Task: estimate the r2SCAN result for the (101) surface of tantalum monophosphide (TaP) (I4$_1$md) (terminated by a half layer of P, with P and Ta beneath).
Answer: work function 5.37 eV

Q: What does r2SCAN give for Sr2RhO4 (I4/mmm)?
A: The energy of formation is -2.21 eV per atom.

Q: What does r²SCAN with HSE06 band edges give for S vacancy in CdGaPS (R3m) (in the growth that favours it most)?
A: The formation energy with Fermi level at valence band top (charge +2) is -0.18 eV, the formation energy with Fermi level at valence band top (charge +1) is 0.60 eV, the formation energy with Fermi level at valence band top (charge 0) is 0.80 eV, the formation energy with Fermi level at valence band top (charge -1) is 2.93 eV and the formation energy with Fermi level at valence band top (charge -2) is 5.21 eV.

Q: What does r²SCAN with HSE06 band edges give for a germanium substitutional on phosphorus ($\mathrm{Ge_{P}}$) in Cu$_4$SiP$_8$ (I4$_1$/a) (at (0.15, 0.48, 0.1), Wyckoff 16f, defect E$_{form}$ minimized over allowed chemical potentials)?
A: The formation energy with Fermi level in mid gap is 0.42 eV.